With hybrid DFT (HSE06), we obtain for Ga2MgSSe3 (P1) ([001] axis strained by +2%, remaining dimensions unchanged) a calculated minimum vertical band gap of 2.985 eV, an energy difference ΔE with respect to the unstrained lattice of 2.307 meV/atom and a σ (uniaxial, tension positive) of 1.553 GPa.

With DFT (r2SCAN), we obtain for PbSi5Ge6 (C222) an average volume per atom of 23 A^3/atom.

With DFT (PBEsol), we obtain for MgNiAg4Si2S8 (Amm2) a near-Fermi-level density of states (DOS, window half-width ≈ 0.4 eV) of 0.377 states/eV per atom, a spin polarization near E_F of -12.07 % and a largest on-site spin moment of 0.830 μ_B.

Calculations on Fe2ThSi2 (I4/mmm) with DFT (r2SCAN) yield a near-Fermi-level density of states (DOS, window half-width ≈ 0.2 eV) of 0.596 states/eV per atom.